First-principles data

ThSi2-type YSi2 (I41/amd), +1.5% uniaxial strain along [100] | DFT (PBEsol) (remark: without LO-TO splitting) | maximum zone-center phonon frequency (no LO-TO splitting): 441 cm⁻¹
rock-salt indium monotelluride, +1.5% shear strain between [001] and [110] | HSE06 hybrid DFT (remark: without LO-TO splitting) | maximum zone-center phonon frequency (no LO-TO splitting): 80 cm⁻¹
germanium disulfide (GeS2) (I-42d, tetragonal), +2.4% biaxial strain in the (110) plane | HISS (remark: without LO-TO splitting) | maximum zone-center phonon frequency (no LO-TO splitting): 424 cm⁻¹
Rh6CuNiAl4 (I4/mmm) | PET-OMat-S (machine-learned potential) (remark: without LO-TO splitting) | maximum zone-center phonon frequency (no LO-TO splitting): 355 cm⁻¹
MgCd2ZnSO3 (Pm, monoclinic), +1.6% uniaxial strain along [010] | SevenNet-0 (machine-learned potential) (remark: without LO-TO splitting) | maximum zone-center phonon frequency (no LO-TO splitting): 485 cm⁻¹
NbV3Ni8 (Immm, orthorhombic), -0.5% biaxial strain in the (001) plane | CHGNet 0.3.0 (machine-learned potential) (remark: without LO-TO splitting) | maximum zone-center phonon frequency (no LO-TO splitting): 245 cm⁻¹
WMoSn (I4/mmm, tetragonal), at 1.5 GPa | r2SCAN meta-GGA (remark: without LO-TO splitting) | maximum zone-center phonon frequency (no LO-TO splitting): 259 cm⁻¹
HfZrRh2As2 (R3m) | DFT (PBEsol) (remark: without LO-TO splitting) | maximum zone-center phonon frequency (no LO-TO splitting): 231 cm⁻¹